Simulation summary

adsorbed CH3C on Ru(0001) by r2SCAN+rVV10//rev-vdW-DF2 (remark: the same calculation in rev-vdW-DF2 missed its lab check) -> formation energy (against CH4(g) and H2(g)) 0.89 eV
perovskite cell of 4 SrTiO3 units with 1 of its titanium atoms replaced by zirconium, (001) film, -2% biaxial strain, space group P4, pseudocubic axes with a ≤ b, single domain, T = 0 K, constant strain by PBEsol (remark: the same calculation in r2SCAN+rVV10 missed its lab check; for one orientation of the dopants; the cell is polar, so this may be a frozen ferroelectric's response; r2SCAN+rVV10 missed a lab check of how strain shifts anatase's soft mode; omits the quantum motion that keeps real SrTiO3 non-polar) -> polarization induced by 1 MV/cm (normal to the film, in the softer sense) 3.78 μC/cm², energy density stored at 1 MV/cm (normal to the film, in the softer sense) 1.91 J/cm³
gas-phase reaction NbBr5 + NH3 → NbBr4(NH2) + HBr by ωB97M-V//PBE0-D3(BJ) (remark: not checked against measurements) -> reaction enthalpy at 298 K 16.7 kJ/mol, Gibbs energy of reaction at 298 K and 1 bar 15 kJ/mol, Gibbs energy of reaction at 500 K and 1 bar 14 kJ/mol, Gibbs energy of reaction at 700 K and 1 bar 11 kJ/mol
alpha-cristobalite SiO2 (101) surface, single silanol coverage 4.9 /nm², reaction O-H* + SiH3(NiPr2) → O-SiH3* + HNiPr2 (first ligand exchange), periodic surface cell, 1.63 nm² by RPBE//r2SCAN+rVV10 (remark: not checked against measurements) -> adsorption energy before reaction (negative if bound) 0.27 eV, reaction energy (from the separated reactants to the separated products) -0.70 eV, reaction energy (from the separated reactants to the adsorbed products, before desorption) -0.07 eV, desorption energy of the gaseous product -0.64 eV